Computed values

bare Si(100)-p(2×2) surface with asymmetric dimers, one impact of a neutral 50 eV Xe atom, normally incident, aimed 1.79 Å from a top-layer Si atom and 0.84 Å from one 1.4 Å deep, substrate temperature 0 K, depths relative to the highest substrate atom, negative above it; r2SCAN molecular dynamics (remark: one trajectory, not a mean); depth of the impinging particle after 48.9 fs of simulation time 0.14 Å; depth of the impinging particle after 175 fs of simulation time 4.51 Å; depth of the impinging particle after 457 fs of simulation time 3.41 Å; depth of the impinging particle after 751 fs of simulation time 1.27 Å; depth of the impinging particle after 1045 fs of simulation time -1.48 Å